Computed values

| Crystal | Symmetry | System | Theory | Remark | Result | observed |
|---|---|---|---|---|---|---|
| SbSBr (antimony sulfobromide) | Pnma | - | HSE06+D3(BJ) | - | calculated largest gap near EF 2.402 eV; calculated occupied-unoccupied gap 2.402 eV | band gap 2.2 eV (single crystal, photoconductivity spectrum) |
| AgInTe4Zn2 | I-42m | Cd_In, sublattice concentration 1/4 | DFT-HSE06 | doubtful: the moment doesn't fit the electron count, so bands are partly filled on this k-mesh | calculated largest gap near EF 1.322 eV; calculated occupied-unoccupied gap 0.000 eV; total magnetic moment per cell 0.502 μ_B; maximum local spin moment 0.061 μ_B | - |